Relaxed structures from a DFT study of Al on W's site at the 1/2⟨111⟩ edge dislocation in W (Im-3m)

They can include metastable forms and reference structures, such as a clean host or a free molecule. Learned potentials proposed many of the starting structures, and made any amorphous part.

The defect in the dipole's cell (AlW608), relaxed in PBEsol with the first 428 atoms held:
609
Lattice="39.8148 0 0 0.4843 31.2347 -2.5757 0 0 7.7272" pbc="T T T"
W 0.711 15.689 -1.291
W 3.355 15.82 -1.294
W 6.01 15.929 -1.294
W 14.012 15.882 -1.284
W 8.679 15.984 -1.291
W 11.351 15.967 -1.287
W 27.293 19.743 -1.307
W 29.903 19.706 -1.28
W 32.508 19.807 -1.268
W 24.691 19.888 -1.308
W 22.074 20.048 -1.298
W 35.114 19.969 -1.275
W 37.748 20.111 -1.284
W 0.592 20.234 -1.29
W 19.429 20.182 -1.291
W 3.272 20.339 -1.292
W 16.762 20.297 -1.286
W 5.967 20.417 -1.292
W 11.377 20.444 -1.288
W 14.076 20.389 -1.286
W 8.672 20.455 -1.29
W 28.317 24.322 -1.302
W 25.301 24.433 -1.316
W 34.634 24.493 -1.264
W 22.467 24.559 -1.307
W 37.432 24.606 -1.277
W 0.388 24.712 -1.285
W 19.688 24.675 -1.297
W 3.152 24.807 -1.289
W 16.925 24.777 -1.291
W 5.909 24.88 -1.291
W 8.663 24.918 -1.29
W 11.415 24.911 -1.289
W 14.168 24.861 -1.289
W 28.538 28.661 -1.29
W 31.413 28.692 -1.287
W 25.661 28.755 -1.287
W 34.294 28.822 -1.287
W 22.781 28.905 -1.29
W 19.92 29.047 -1.291
W 37.164 28.962 -1.287
W 40.011 29.091 -1.287
W 3.028 29.21 -1.289
W 17.08 29.177 -1.29
W 5.849 29.31 -1.29
W 14.257 29.289 -1.29
W 8.653 29.368 -1.291
W 11.45 29.361 -1.29
W 31.744 24.36 -1.244
W 5.374 9.097 -0.057
W 7.901 9.272 -0.063
W 26.541 22.045 -0.076
W 0.574 0.068 -0.001
W 17.627 0.074 -0.002
W 3.426 0.197 -0.001
W 14.772 0.211 -0.003
W 6.273 0.311 -0.003
W 11.928 0.324 0
W 9.102 0.365 -0.002
W 34.573 4.195 0
W 37.372 4.295 -0.003
W 0.37 4.408 -0.006
W 3.21 4.536 -0.01
W 6.105 4.687 -0.01
W 12.079 4.715 -0.001
W 9.093 4.819 0
W 37.193 8.722 -0.002
W 39.901 8.827 -0.008
W 2.76 8.949 -0.023
W 10.375 9.293 0.041
W 37.052 13.234 0.002
W 39.701 13.363 0
W 2.523 13.502 -0.004
W 5.157 13.643 -0.005
W 7.801 13.742 -0.004
W 13.098 13.666 0.002
W 10.452 13.753 0
W 31.679 17.526 0.002
W 34.318 17.644 0.003
W 36.952 17.787 0.001
W 18.472 17.949 0.001
W 39.592 17.923 -0.003
W 2.43 18.047 -0.005
W 5.097 18.148 -0.005
W 15.82 18.071 0.002
W 7.779 18.21 -0.003
W 10.468 18.217 0
W 13.151 18.166 0.002
W 29.042 21.943 -0.008
W 23.981 22.227 -0.038
W 34.084 22.199 0.041
W 36.724 22.337 0.015
W 21.334 22.366 -0.014
W 18.644 22.481 -0.005
W 39.41 22.452 0.003
W 2.308 22.552 -0.002
W 5.031 22.632 -0.004
W 15.933 22.578 -0.001
W 7.758 22.681 -0.003
W 10.486 22.687 -0.001
W 13.212 22.651 0
W 27.516 26.477 0.012
W 30.499 26.459 -0.01
W 24.566 26.638 -0.007
W 33.462 26.607 0.008
W 21.699 26.785 -0.009
W 36.336 26.751 0.008
W 18.875 26.91 -0.005
W 39.164 26.873 0.003
W 2.158 26.983 0
W 16.072 27.02 -0.002
W 4.952 27.076 -0.002
W 7.733 27.134 -0.003
W 10.508 27.145 -0.002
W 13.285 27.104 -0.001
W 33.269 30.965 0
W 36.119 31.087 -0.002
W 38.972 31.217 -0.001
W 12.895 9.13 0.063
W 31.534 22.019 0.076
W 7.845 6.914 1.249
W 33.685 1.962 1.288
W 36.509 2.071 1.286
W 39.346 2.193 1.285
W 2.385 2.325 1.284
W 13.895 2.44 1.286
W 5.261 2.468 1.286
W 8.141 2.579 1.282
W 11.014 2.568 1.288
W 36.365 6.465 1.286
W 39.13 6.564 1.281
W 2.091 6.674 1.271
W 4.908 6.789 1.259
W 11.331 6.902 1.325
W 36.219 10.936 1.29
W 38.894 11.047 1.287
W 1.731 11.175 1.279
W 4.355 11.326 1.27
W 6.958 11.479 1.267
W 9.565 11.543 1.288
W 12.173 11.461 1.306
W 33.473 15.345 1.292
W 36.124 15.464 1.291
W 38.766 15.598 1.287
W 1.592 15.734 1.284
W 14.896 15.844 1.292
W 4.239 15.86 1.281
W 12.24 15.945 1.29
W 6.899 15.955 1.283
W 9.57 15.986 1.287
W 28.16 19.714 1.275
W 30.771 19.728 1.302
W 25.556 19.831 1.266
W 33.374 19.86 1.307
W 22.949 19.998 1.275
W 35.988 20.02 1.298
W 20.313 20.139 1.283
W 38.631 20.154 1.289
W 1.483 20.271 1.284
W 17.653 20.261 1.288
W 4.169 20.369 1.283
W 6.868 20.435 1.285
W 12.278 20.431 1.289
W 14.973 20.361 1.29
W 9.574 20.457 1.287
W 29.625 24.324 1.299
W 26.275 24.381 1.25
W 32.724 24.407 1.321
W 23.402 24.52 1.266
W 35.573 24.531 1.308
W 20.612 24.637 1.277
W 38.357 24.643 1.295
W 1.309 24.746 1.289
W 17.845 24.745 1.283
W 4.072 24.835 1.286
W 15.086 24.836 1.286
W 6.828 24.898 1.285
W 9.58 24.921 1.286
W 12.332 24.899 1.287
W 26.622 28.713 1.289
W 29.496 28.659 1.29
W 32.372 28.73 1.287
W 23.739 28.855 1.287
W 35.253 28.87 1.289
W 20.871 29.001 1.285
W 38.115 29.006 1.289
W 1.141 29.131 1.288
W 18.025 29.135 1.285
W 3.97 29.246 1.286
W 6.786 29.336 1.285
W 12.383 29.343 1.285
W 15.196 29.255 1.286
W 9.586 29.374 1.285
W 3.644 8.994 2.544
W 6.228 9.16 2.504
W 8.746 9.3 2.54
W 27.375 21.99 2.507
W 24.843 22.174 2.525
W 1.525 0.112 2.575
W 4.377 0.238 2.574
W 15.724 0.166 2.573
W 7.218 0.338 2.571
W 12.874 0.291 2.574
W 10.042 0.362 2.574
W 35.505 4.226 2.575
W 38.308 4.331 2.572
W 1.313 4.449 2.568
W 4.167 4.583 2.566
W 7.089 4.737 2.574
W 13.058 4.661 2.581
W 10.076 4.81 2.566
W 38.098 8.755 2.572
W 0.982 8.865 2.564
W 11.222 9.255 2.642
W 35.28 13.158 2.579
W 37.936 13.276 2.577
W 0.766 13.408 2.574
W 3.401 13.55 2.571
W 13.976 13.623 2.578
W 6.037 13.683 2.571
W 11.336 13.732 2.577
W 8.685 13.758 2.573
W 32.56 17.559 2.578
W 35.196 17.692 2.578
W 37.831 17.834 2.575
W 0.66 17.966 2.572
W 16.705 18.033 2.577
W 3.317 18.084 2.57
W 14.043 18.138 2.578
W 5.99 18.174 2.571
W 8.675 18.219 2.573
W 11.364 18.205 2.576
W 29.852 21.943 2.608
W 32.369 22.081 2.645
W 34.953 22.248 2.605
W 22.222 22.323 2.556
W 19.544 22.444 2.569
W 37.614 22.377 2.585
W 0.498 22.487 2.577
W 16.838 22.548 2.574
W 3.215 22.581 2.572
W 14.12 22.63 2.576
W 5.939 22.653 2.572
W 8.667 22.688 2.573
W 11.395 22.68 2.575
W 28.518 26.434 2.583
W 31.505 26.505 2.575
W 25.536 26.583 2.568
W 22.649 26.739 2.566
W 34.427 26.659 2.583
W 37.282 26.793 2.581
W 19.814 26.871 2.57
W 40.102 26.911 2.577
W 3.09 27.016 2.574
W 17.005 26.986 2.572
W 5.88 27.1 2.573
W 8.658 27.144 2.573
W 11.433 27.137 2.574
W 14.212 27.08 2.574
W 31.377 30.904 2.578
W 34.218 31.004 2.575
W 37.07 31.13 2.574
W 3.022 6.712 3.841
W 5.87 6.835 3.829
W 5.223 11.382 3.842
W 7.826 11.514 3.846
W 26.424 19.783 3.842
W 23.821 19.945 3.847
W 27.263 24.342 3.824
W 24.346 24.479 3.839
W 21.538 24.598 3.849
W 34.625 1.996 3.863
W 37.454 2.111 3.861
W 0.48 2.236 3.86
W 3.342 2.372 3.86
W 14.856 2.39 3.862
W 6.223 2.512 3.862
W 11.973 2.532 3.86
W 9.099 2.584 3.859
W 37.286 6.497 3.86
W 0.238 6.599 3.854
W 8.96 6.919 3.85
W 12.319 6.864 3.899
W 37.113 10.971 3.865
W 39.78 11.088 3.86
W 2.609 11.222 3.852
W 13.041 11.413 3.883
W 10.437 11.53 3.874
W 34.358 15.382 3.868
W 37.005 15.508 3.865
W 39.646 15.643 3.862
W 2.473 15.778 3.858
W 15.778 15.802 3.867
W 5.124 15.897 3.857
W 13.127 15.916 3.867
W 7.788 15.974 3.86
W 10.46 15.981 3.864
W 29.031 19.7 3.86
W 31.639 19.763 3.882
W 34.242 19.916 3.879
W 21.195 20.095 3.856
W 36.866 20.067 3.87
W 18.542 20.222 3.863
W 39.518 20.195 3.863
W 2.377 20.306 3.859
W 15.868 20.331 3.865
W 5.068 20.395 3.859
W 7.77 20.447 3.861
W 13.178 20.412 3.865
W 10.476 20.453 3.863
W 30.748 24.329 3.899
W 33.686 24.453 3.89
W 36.505 24.568 3.879
W 18.767 24.71 3.857
W 39.28 24.678 3.868
W 2.231 24.778 3.863
W 16.005 24.808 3.861
W 4.99 24.859 3.861
W 7.746 24.911 3.861
W 10.498 24.919 3.862
W 13.25 24.882 3.862
W 27.58 28.676 3.862
W 30.454 28.664 3.868
W 24.7 28.804 3.863
W 33.333 28.774 3.864
W 36.209 28.917 3.865
W 21.824 28.954 3.861
W 39.063 29.049 3.864
W 18.971 29.092 3.86
W 2.086 29.171 3.863
W 16.137 29.217 3.861
W 4.91 29.28 3.861
W 13.319 29.319 3.861
W 7.72 29.356 3.861
W 10.518 29.371 3.861
W 16.676 0.12 5.149
W 5.325 0.277 5.149
W 13.822 0.253 5.149
W 8.161 0.356 5.148
W 36.438 4.259 5.149
W 39.246 4.369 5.146
W 2.259 4.491 5.142
W 5.133 4.634 5.141
W 11.078 4.768 5.137
W 39.001 8.79 5.146
W 1.873 8.905 5.135
W 4.513 9.043 5.108
W 7.064 9.223 5.073
W 1.645 13.455 5.149
W 4.278 13.598 5.146
W 6.918 13.717 5.147
W 38.711 17.879 5.149
W 1.544 18.008 5.147
W 4.206 18.118 5.146
W 6.884 18.195 5.147
W 28.222 21.951 5.107
W 25.703 22.115 5.086
W 23.107 22.277 5.124
W 20.442 22.406 5.141
W 17.742 22.515 5.148
W 4.122 22.608 5.147
W 6.848 22.669 5.148
W 29.501 26.424 5.149
W 23.604 26.691 5.143
W 20.755 26.829 5.144
W 17.939 26.949 5.147
W 6.806 27.119 5.148
W 9.583 27.148 5.149
W 15.141 27.052 5.149
W 39.438 0.025 5.15
W 2.475 0.155 5.151
W 10.984 0.347 5.151
W 14.028 4.606 5.156
W 8.095 4.783 5.159
W 36.287 8.69 5.151
W 12.057 9.2 5.225
W 9.556 9.3 5.156
W 36.167 13.195 5.154
W 38.819 13.319 5.152
W 12.218 13.703 5.154
W 9.568 13.762 5.15
W 33.439 17.599 5.154
W 36.074 17.739 5.153
W 17.589 17.992 5.153
W 14.932 18.106 5.154
W 9.572 18.221 5.15
W 12.259 18.189 5.153
W 30.696 21.97 5.212
W 33.223 22.145 5.207
W 35.836 22.293 5.172
W 38.511 22.415 5.157
W 1.403 22.52 5.151
W 15.027 22.606 5.151
W 9.577 22.69 5.15
W 12.304 22.668 5.151
W 26.515 26.529 5.15
W 32.489 26.555 5.159
W 35.384 26.706 5.16
W 38.225 26.834 5.155
W 1.223 26.947 5.152
W 4.022 27.047 5.15
W 12.358 27.123 5.15
W 32.322 30.931 5.152
W 35.168 31.045 5.15
W 38.021 31.173 5.15
W 35.567 2.032 6.438
W 38.399 2.151 6.436
W 1.431 2.28 6.436
W 4.301 2.42 6.437
W 12.933 2.49 6.436
W 7.182 2.55 6.436
W 10.057 2.582 6.439
W 35.444 6.435 6.438
W 38.208 6.53 6.435
W 1.163 6.636 6.426
W 3.961 6.749 6.413
W 6.849 6.882 6.393
W 35.324 10.903 6.442
W 38.005 11.008 6.439
W 0.849 11.131 6.433
W 3.483 11.273 6.424
W 6.089 11.435 6.417
W 8.694 11.537 6.429
W 35.241 15.422 6.443
W 37.886 15.553 6.44
W 13.293 6.811 6.466
W 10.273 6.922 6.451
W 11.304 11.501 6.455
W 19.299 15.621 -1.288
W 16.659 15.758 -1.285
W 26.236 4.124 0.001
W 29.01 4.097 0.001
W 31.788 4.124 0.001
W 23.452 4.192 -0.002
W 20.666 4.302 0.004
W 17.841 4.415 0.005
W 14.992 4.554 0.007
W 23.559 8.639 -0.021
W 26.272 8.576 0.024
W 29.017 8.553 -0.004
W 31.744 8.573 0.004
W 34.474 8.634 0.001
W 20.86 8.728 -0.006
W 18.158 8.838 0.01
W 15.491 8.967 0.025
W 29.022 13.02 0
W 31.711 13.047 0.002
W 23.661 13.138 -0.007
W 26.336 13.051 -0.003
W 34.39 13.124 0.003
W 21.013 13.245 -0.003
W 18.365 13.384 -0.002
W 15.732 13.527 0.003
W 26.379 17.539 -0.005
W 29.029 17.482 -0.001
W 23.743 17.667 -0.004
W 21.111 17.812 -0.002
W 27.61 30.897 -0.001
W 30.433 30.887 0.002
W 24.773 30.992 0.001
W 21.92 31.124 0.001
W 25.276 1.928 1.288
W 28.075 1.875 1.287
W 30.875 1.888 1.287
W 22.458 2.028 1.29
W 19.623 2.154 1.29
W 16.771 2.291 1.288
W 25.355 6.342 1.276
W 28.098 6.326 1.286
W 30.847 6.334 1.289
W 33.605 6.383 1.288
W 19.829 6.531 1.29
W 22.613 6.46 1.302
W 17.062 6.648 1.302
W 14.249 6.764 1.31
W 25.424 10.85 1.272
W 28.118 10.788 1.284
W 30.823 10.794 1.289
W 33.528 10.847 1.29
W 22.744 10.89 1.295
W 20.055 11.025 1.285
W 17.404 11.147 1.294
W 14.776 11.3 1.302
W 25.469 15.325 1.282
W 28.134 15.259 1.284
W 30.808 15.268 1.289
W 22.818 15.441 1.283
W 20.177 15.576 1.287
W 17.539 15.713 1.29
W 18.581 0.029 2.574
W 27.165 4.105 2.579
W 29.935 4.1 2.577
W 32.714 4.143 2.577
W 24.384 4.162 2.576
W 21.59 4.259 2.575
W 18.785 4.375 2.58
W 15.947 4.505 2.583
Al 24.479 8.612 2.576
W 27.224 8.563 2.577
W 29.923 8.555 2.578
W 32.657 8.59 2.577
W 21.737 8.697 2.574
W 35.379 8.661 2.577
W 19.057 8.799 2.579
W 16.374 8.921 2.594
W 13.755 9.071 2.624
W 27.232 13.038 2.576
W 29.918 13.022 2.577
W 24.553 13.106 2.571
W 32.605 13.067 2.578
W 21.89 13.214 2.569
W 19.245 13.337 2.573
W 16.609 13.478 2.577
W 27.26 17.51 2.572
W 29.911 17.483 2.576
W 24.62 17.619 2.571
W 21.989 17.764 2.574
W 19.353 17.903 2.576
W 28.552 30.882 2.577
W 25.72 30.953 2.575
W 22.871 31.078 2.578
W 20.015 31.216 2.575
W 26.298 10.788 3.848
W 26.212 1.901 3.864
W 29.01 1.87 3.864
W 31.809 1.907 3.864
W 23.4 1.993 3.865
W 20.573 2.112 3.866
W 17.725 2.244 3.865
W 29.017 6.319 3.867
W 31.765 6.347 3.864
W 23.504 6.39 3.878
W 26.246 6.367 3.852
W 34.524 6.407 3.864
W 20.752 6.501 3.869
W 17.988 6.608 3.873
W 15.193 6.724 3.884
W 29.021 10.789 3.865
W 31.725 10.806 3.864
W 23.616 10.902 3.87
W 34.426 10.874 3.867
W 20.944 10.982 3.863
W 18.286 11.102 3.866
W 15.649 11.246 3.875
W 26.357 15.297 3.859
W 29.027 15.256 3.861
W 31.697 15.287 3.866
W 23.701 15.398 3.858
W 21.059 15.527 3.862
W 18.419 15.667 3.865
W 22.684 8.666 5.126
W 28.121 13.019 5.149
W 22.778 13.169 5.146
W 20.127 13.292 5.148
W 28.144 17.489 5.149
W 25.498 17.578 5.147
W 22.866 17.715 5.148
W 26.666 30.921 5.149
W 25.315 4.139 5.155
W 28.08 4.105 5.151
W 30.862 4.108 5.153
W 22.526 4.228 5.153
W 33.642 4.167 5.152
W 19.724 4.335 5.155
W 16.898 4.46 5.158
W 25.396 8.591 5.17
W 28.105 8.555 5.159
W 30.835 8.562 5.151
W 33.564 8.61 5.154
W 19.954 8.763 5.159
W 17.267 8.877 5.161
W 14.616 9.016 5.189
W 30.816 13.032 5.153
W 25.448 13.077 5.15
W 33.498 13.093 5.154
W 17.487 13.43 5.151
W 14.855 13.576 5.155
W 30.796 17.5 5.153
W 20.232 17.86 5.151
W 29.494 30.876 5.152
W 23.824 31.033 5.154
W 20.968 31.171 5.151
W 27.146 1.881 6.439
W 29.941 1.876 6.439
W 32.746 1.932 6.44
W 24.339 1.96 6.44
W 21.514 2.066 6.442
W 18.677 2.198 6.442
W 15.814 2.339 6.439
W 27.184 6.332 6.437
W 29.931 6.325 6.44
W 24.429 6.382 6.441
W 32.685 6.363 6.441
W 21.669 6.466 6.444
W 18.91 6.57 6.447
W 27.22 10.799 6.435
W 29.922 10.787 6.439
W 32.627 10.825 6.442
W 21.832 10.948 6.438
W 24.52 10.856 6.436
W 19.169 11.061 6.441
W 16.524 11.195 6.447
W 27.247 15.277 6.435
W 29.916 15.257 6.439
W 32.586 15.313 6.443
W 24.584 15.357 6.434
W 21.937 15.486 6.436
W 16.13 6.685 6.456
W 13.907 11.356 6.457
